- zinc-blende ZnSe, Cr on the Zn site, spin magnetic moments of 4 and 5 μB in charge states 0 and -1, respectively: r2SCAN (remark: such energies were too low in their lab check) vertical absorption energy for exciting an electron from the defect at charge -1 to the conduction band 0.37 eV, Eem for hole capture at q = -1 (vertical, if radiative) 1.50 eV
- amorphous InGaZnO4, Ga atom (with a share of the trapped electrons; neighbours O at 1.94, 1.95 and 1.97 Å; nearest metal Zn at 2.44 Å; 1.47 Å from the defect) at an O vacancy with one H 3.4 Å away (charge -1; as H on metal; the missing O was bonded to 3 In and 1 Ga; the metals nearest to the vacant site are Ga at 1.5 Å, Zn at 1.9 Å, Ga at 2.2 Å, Zn at 3.2 Å and Ga at 3.3 Å): HSE06 on r²SCAN geometries (remark: such values missed their lab check; a learned potential made the glass; metals trap two of the electrons, and in HSE06 such forms are almost never as stable as charge +1; the sign means little, as η is near 1) ⁷¹Ga C_Q 16.3 MHz, quadrupolar asymmetry 0.92
- Si2N2O in No. 36, C on the N site paired with an O-on-N antisite, charge +1, spin 1/2, about C1 symmetry, nucleus: N with 3 Si at 1.69 to 1.74 Å, 2.82 Å from the atom with the most spin: r²SCAN on HSE06 geometries (remark: in a test radical the isotropic part was over 25% off the all-electron value) ¹⁴N isotropic hyperfine coupling constant 8.47 MHz, dipolar hyperfine coupling T of ¹⁴N (A∥ = A_iso + 2T) 2.01 MHz
- RuAl in No. 221, Cd on the Ru site: RPBE on r²SCAN geometries (remark: not checked against measurements) dissolution energy of Cd with elemental bulk Cd and Ru as reference states 1.15 eV
- amorphous In-Ga-Zn oxide (In:Ga:Zn = 2:3:1), Ga atom (bonded to 4 O; to 5 O without the defect; 2.10 Å from the defect) at an O vacancy (charge +2; the missing O was bonded to 2 In and 2 Ga; nearest metals Ga at 2.1 Å, In at 2.3 Å, Ga at 2.4 Å, In at 2.7 Å and Ga at 3.3 Å): r2SCAN (remark: not checked against measurements; a learned potential made the glass; without the cell's charged background, about 0.2 eV higher per unit of positive charge; with the core hole its sign may differ) initial-state chemical shift of the Ga 1s binding energy from its mean in the defect-free film 0.87 eV, initial-state gallium 1s core-electron binding energy minus that of the same atom without the defect 0.47 eV
- F-43m ZnTe containing 5.6×10²⁰ cm⁻³ of I_Te defects (3.12% of Te sites), non-SOC calculation, ordered array of charge-neutral dopants, undoped r2SCAN+rVV10 cell parameters: TASK on r²SCAN geometries (remark: not checked against measurements; the sampled k-points may miss some valleys) Fermi level relative to the conduction band minimum 0.484 eV
- monoclinic ZrO2 in P21/c, Ba on Zr's site, charge -1, spin 1/2, about C1 symmetry, nucleus: Zr with 7 O at 2.01 to 2.74 Å, 2.74 Å from the atom with the most spin: r²SCAN on HSE06 geometries (remark: this charge is never the stable one; the isotropic part is numerically unsure by about 3 MHz; the isotropic part lacks core polarization; in a test radical the isotropic part was over 25% off the all-electron value) a_iso(⁹¹Zr) 9.09 MHz
- F-terminated bixbyite In2O3(111) (3.4 F nm⁻²), reaction In* + 3 F* + 2 NH3(g) → In vacancy + InF(NH2)2(g) + 2 HF(g) at a top In atom (originally bonded to 3 O and 3 F), 1.78 nm² supercell: ωB97M-V//r²SCAN+rVV10 (remark: r2SCAN+rVV10 missed its lab check on which materials etch) overall reaction energy, normalized per atom removed 7.46 eV
- 2H polytype of WSe2 (P63/mmc) with sulfur replacing 6.25% of the selenium (2.0×10²¹ dopant atoms per cm³), bulk layered host at its undoped r2SCAN+rVV10 lattice constants, regularly spaced neutral dopants, without spin-orbit effects: r²SCAN on r²SCAN+rVV10 geometries (remark: not checked against measurements) separation above the conduction band edge of the valley at 0.25 of the way from K to H, undoped host 0.255 eV, Δ(E_valley − E_CBM) on doping for the conduction valley at fraction 0.25 from K toward H -0.037 eV, depth of the K hole valley below the top of the valence band in the undoped host 0.225 eV, variation with doping of the valence-band valley depth at K below the VB maximum 0.039 eV
- Pca2₁ Hf0.5Zr0.5O2 with 6.25% Sc on cation sites and 3.12% Cl on anion sites, at zero stress, single quasirandom Hf15Zr15Sc2O62Cl2 supercell without domain walls, tensor axes: 1 long axis, 3 along P (P = 0 in fluorite): HSE06 (remark: not checked against measurements) piezoelectric coefficient d33 -3.1 pm/V, piezoelectric coefficient d31 -5.3 pm/V, piezoelectric coefficient d32 -2.1 pm/V, piezoelectric coefficient d15 -5.6 pm/V, piezoelectric coefficient d24 5.9 pm/V, effective piezoelectric coefficient d33,f of a clamped film along c -4.89 pm/V
- In-doped tetragonal (P42/nmc) ZrO2 with In on 6.25% of cation sites and compensating vacancies on 1.56% of O sites, in-plane cell vectors of the polar phase's (111) plane scaled by +2% biaxial strain, own orientation of lowest energy, one special quasi-random Zr30In2O63 cell: LDA (remark: the same calculation in r2SCAN+rVV10 missed its lab check; the tetragonal cell is distorted, and is tetragonal only on average) ΔE relative to the polar Pca2_1 film -6.0 meV per formula unit
- the reaction Mo((CH3)3CN)2(N(CH3)2)2* → Mo((CH3)3CN)2(CH3NCH2)(N(CH3)2)* + H* on Si-terminated tetragonal MoSi2(112) precovered with 1.8 (CH3)3CN per nm², 1.65 nm² cell: harmonic transition-state theory on r²SCAN+rVV10//rev-vdW-DF2 (remark: the same calculation in rev-vdW-DF2 missed its lab check on clean surfaces' barriers; the surface itself rearranges; the barrier may be far too high, as the path may not begin at the reactant's lowest pose; only an estimate, as no saddle converged; may be too fast, as any rise to the separated fragments isn't counted) lg(k_fwd/s⁻¹) at 200 °C 5.0, lg(k_fwd/s⁻¹) at 300 °C 6.4, lg(k_fwd/s⁻¹) at 400 °C 7.5
- reaction SiH3N(CH3)2* → N(CH3)2* + SiH3* on Si-terminated IrSi(011) (axes b < a < c) precovered with 3.8 N(CH3)2 per nm², supercell area of 1.57 nm²: harmonic transition-state theory on r²SCAN+rVV10//rev-vdW-DF2 (remark: the same calculation in rev-vdW-DF2 missed its lab check on clean surfaces' barriers; the layer rearranges into a higher form than its reference, and a lower one may exist; it may split as it lands; only an estimate, as no saddle converged; may be too fast, as any rise to the separated fragments isn't counted) lg(k_fwd/s⁻¹) at 200 °C 11.9, lg(k_fwd/s⁻¹) at 300 °C 12.0, lg(k_fwd/s⁻¹) at 400 °C 12.1
- Cu in No. 225, solute element Mg at the (111)-oriented free surface, 12.4 Å terraces separated by type-A steps on unreconstructed (557), one Mg for every 7.6 Å of step, taking Mg embedded at a topmost-layer Cu site in the terrace center as the reference: RPBE on rescaled PBEsol geometries (remark: not checked against measurements) E_site (solute replacing Cu at the step edge) -0.10 eV, E_site (solute replacing top-layer Cu at the step foot) 0.03 eV, site energy of the solute adsorbed at the step, with a bulk reservoir for the extra copper atom 0.02 eV, site energy as a terrace adatom (extra Cu atom referenced to the bulk) 0.48 eV
- gallium zinc oxide (amorphous, 2 Ga per 1 Zn), O atom (bonded to 2 Ga and 1 Zn; 3.17 Å from the defect) at an O vacancy (charge 0; the missing O was bonded to 3 Ga; nearest metals Ga at 1.3 Å, Ga at 1.8 Å, Ga at 2.9 Å, Zn at 3.4 Å and Ga at 3.5 Å): LAK on r²SCAN geometries (remark: such values missed their lab check; a learned potential made the glass; includes a lasting rearrangement of the glass) C_Q(¹⁷O) -3.60 MHz
- indium gallium oxide (amorphous, 1 In per 5 Ga), In atom (bonded to 6 O at 2.07 to 2.33 Å), no defects, quench #4: LAK on r²SCAN geometries (remark: such values missed their lab check, which had only other elements; a learned potential made the glass; the sign means little, as η is near 1) ¹¹⁵In NMR quadrupolar coupling parameter C_Q 189 MHz
- the reaction Cu(hfac)2* + H* → Cu(hfac)* + Hhfac* on Al/Cu-terminated θ-CuAl2(101), Hhfac: hexafluoroacetylacetone (enol), hfac: hexafluoroacetylacetonate: r²SCAN+rVV10//rev-vdW-DF2 (remark: this method puts whole depositions too far uphill; a bond is so stretched that an adsorbate may be little more than its pieces) ΔrE for separately adsorbed species -1.08 eV
- Rh(acac)(CO)2 adsorbed on Rh(111) precovered with 15.9 Zn per nm², 1.57 nm² cell, acac: acetylacetonate: RPBE//rev-vdW-DF2 (remark: the same calculation in rev-vdW-DF2 missed its lab check on clean surfaces) ΔE_ads (negative for stable adsorption) 0.46 eV
- diamond-cubic Ge, C–vacancy pair, experimental lattice constants, q = -3, C_3v point group: HSE06 mean bond length d_C–Ge from the defect C to its 3 nearest Ge atoms (64-atom host supercell, 1×1×1 k-mesh) 1.992 Å
- Si/Sn co-doped tetragonal HfO2 (P42/nmc) with 6.25% Si and 6.25% Sn on the cation sites, fully relaxed Hf28Si2Sn2O64 supercell, one special quasi-random structure: r2SCAN (remark: not checked against measurements; the tetragonal cell is distorted, and is tetragonal only on average) ε∞ (mean) 4.54
- bare Au(100), recoil ejection of Au from the surface, kick along the outward normal to the Au atom, which has 8 Au-Au bonds to the surface and is outermost, 1.35 nm² cell at 0 K, one trajectory after a recoil of 4.465 eV: r²SCAN molecular dynamics mag. moment on the Au (atomic spheres, 262.35 fs) 0.31 μB, mag. moment on the Au (atomic spheres, 346.35 fs) 0.36 μB
- CaF2 in No. 225, S_i diffusion, path: the lowest for long-range travel, charge +2: r2SCAN (remark: a rival form or path lies close; not checked against measurements) lowest eigenvalue of the saddle-point elastic dipole tensor relative to the orientation-averaged ground state (positive for lattice expansion) -2.3 eV, ΔP2 (ΔP1 ≤ ΔP2 ≤ ΔP3), principal values of the saddle-point elastic dipole minus the orientation-averaged ground-state dipole, positive = expansive 0.8 eV, maximum eigenvalue of the elastic dipole difference P_saddle − ⟨Pgs⟩, with ⟨ ⟩ the average over orientations (positive = expansive) 8.8 eV
- wurtzite GaN in No. 186, Mn on the Ga site paired with a vacant Ga site, charge -3, spin 2, about Cs symmetry, nucleus: Mn with 4 N at 1.83 to 2.07 Å, part of the defect and with the most spin: HSE06 (remark: may be spin-contaminated) ∫(ρ↑ − ρ↓) dV over the atom's Voronoi cell 3.999 electrons, Ns↑ − Ns↓ in the atom's PAW sphere 0.026 electrons, atomic p spin population ρp (PAW sphere) 0.072 electrons, d contribution to the site's PAW-sphere spin magnetisation 3.787 electrons
- WC in P-6m2, In migration by the vacancy mechanism, on C's site, paired with a vacancy of C: optB86b-vdW on r²SCAN geometries (remark: not checked against measurements; an upper bound; activation energies built on it missed their lab check) barrier to migration parallel to the (001) plane 3.17 eV, upper bound on the barrier to 3D long-range migration, Em 5.05 eV, energy of the highest solute–vacancy exchange transition state above the lowest-energy solute–vacancy pair 2.30 eV